Q: What does DFT-PBEsol give for magnesium substituted for silicon at the coincidence interface between silicon-terminated CoSi2(111) and beta-Si3N4(0001) (1 solute per 0.49 nm², 4:1 surface unit cell match, twist angle 0°, Si3N4 strain -1.2% and -1.2%) (remark: the same calculation in r2SCAN missed its lab check; an idealized interface, with no sites tried inside the Si3N4; depends on the coverage, as the cell is narrow; the fracture surfaces are metastable)?
A: The effect of solute on work of separation, per solute atom, Rice-Wang (positive = cohesion-enhancing, negative = embrittling), CoSi2-side fracture surface carrying the solute is -0.54 eV.

Task: estimate the DFT-r2SCAN result for titanium substituting for scandium at the coincidence interface of Al3Sc(111) with N-terminated wurtzite-type AlN(000-1) (1 solute per 1.16 nm², 4:13 surface unit cell match, twist angle 13.9°, AlN strain 3.2% and 3.2%) (remark: this method missed its lab check; an idealized interface, with no sites tried inside the AlN; the conductor would break within itself first; the fracture surfaces are metastable).
Answer: effect of solute on work of separation, per solute atom, Rice-Wang (positive = cohesion-enhancing, negative = embrittling), Al3Sc-side fracture surface carrying the solute -0.28 eV and solute effect on work of separation, ΔW_sep per unit area, solute on the Al3Sc cleavage surface -0.04 J/m2

Task: estimate the RPBE result for substitutional Mn at the Al site of the Σ5 (210)[001] symmetric tilt grain boundary in CsCl-type NiAl (1 solute atom per 0.73 nm²) (remark: not checked against measurements).
Answer: effect of solute on work of separation, per solute atom, Rice-Wang (positive = cohesion-enhancing, negative = embrittling), without solute rearrangement to other surface sites 0.36 eV

Task: estimate the DFT-PBEsol result for titanium substituted for aluminum at the coincidence-site-lattice (CSL) interface of NiAl(110) and Ru(0001) (one impurity atom per 0.93 nm², near-coincidence match of 8:15 surface cells, in-plane rotation 30°, misfit accommodated by straining the ruthenium -0.2% and -2.2%) (remark: the same calculation in r2SCAN missed its lab check; an idealized interface, with no sites tried inside the Ru; the conductor would break within itself first).
Answer: effect of solute on work of separation, per solute atom, Rice-Wang (positive = cohesion-enhancing, negative = embrittling), NiAl-side fracture surface carrying the solute 0.17 eV